With DFT (r2SCAN), we obtain for P on N's site next to interstitial N in wurtzite GaN (P63mc) (charge +1, C1 symmetry, local vibrational mode: the 2nd highest of 6 found about its light atoms) (remark: may lie within the host's longitudinal optical band) a proportion of the vibrational mode's kinetic energy localised on the nitrogen of the defect of 0.33, a fractional contribution of a nearby nitrogen atom to the kinetic energy of the mode (greater of 2 such contributions) of 0.12, a mode kinetic energy fraction on N at 1.74 Å from the defect's P of 0.10, a fraction of the mode's kinetic energy on a nearby N atom (smaller contribution of 2 such atoms) of 0.08, a mode kinetic energy fraction on N at 1.78 Å from the defect's P of 0.07 and a proportion of the vibrational mode's kinetic energy localised on the phosphorus of the defect of 0.04.